Calculated properties

According to r²SCAN+rVV10//rev-vdW-DF2, the SiOC(CH3)(CHC(CH3)(O)) adsorbate on Mo(321) (remark: the same calculation in rev-vdW-DF2 missed its lab check) has a formation energy ΔEf with respect to gaseous CH4, H2O, SiH4 and H2 of 1.08 eV.
At the RPBE//rev-vdW-DF2 level, RuH(PF2) on Ru(0001) (remark: the same calculation in rev-vdW-DF2 missed its lab check) shows a formation energy (reference phases: Ru(s), HF(g), PH3(g), H2(g)) of -1.22 eV.
At the DFT (r2SCAN) level, the F_O defect in amorphous InGaZnO4 with a low mass density of 5.24 g cm⁻³ (at an O site originally bonded to Zn at 2.00 Å, In at 2.04 Å, In at 2.05 Å, Fermi level at the conduction band minimum, against ½F2 and ½O2) (remark: a learned potential made the glass; not checked against measurements; one site in one model; in a larger cell the conduction band may take its electrons) shows a formation energy in charge state -1 of 0.08 eV.
At the r²SCAN+rVV10//rev-vdW-DF2 level, Ir(CF3C(O)CC(CF3)O)(CO)2 adsorbed on Ir(111) (remark: the same calculation in rev-vdW-DF2 missed its lab check) shows a formation energy (reference states: Ir(s), CH4(g), H2O(g), HF(g), H2(g)) of 12.36 eV.
At the r²SCAN+rVV10//rev-vdW-DF2 level, cyclic CH(O)CHCHCHCHCH adsorbed on the Rh(111) surface (remark: the same calculation in rev-vdW-DF2 missed its lab check; the slab's lower magnetic state isn't used) shows a formation energy E_f with respect to gaseous H2O, CH4 and H2 of 5.70 eV.